First-principles data

[r2SCAN] PtCuAg2O4 [P2/m]: distance to the next valence band of its spin = 0.00 eV